Simulation summary

Q: What does DFT-PBEsol give for the neutral Rh self-interstitial in trigonal Ba₆RhSb₂ (P31m) (27-atom cell, from the pure elements)?
A: The defect formation enthalpy ΔH_f is -0.6 eV.